Calculated properties

- Ge2H2O3 in R-3: r²SCAN+D4 magnetization M 0.00 μB per atom
- Cu$_2$AgNa$_3$O$_6$ in P$\bar{1}$: r²SCAN+rVV10 magnetization M 0.00 μB per atom